Computed values

Task: estimate the r2SCAN+U result for TiAlFeO5 [Cmc2_1, orthorhombic].
Answer: share of the positive part of the expansion at 300 K that modes with a negative Grüneisen parameter cancel, by r2SCAN+U 0.00 % and mean linear thermal expansion at 300 K in the full quasi-harmonic approximation by r2SCAN+U 5.6 10⁻⁶/K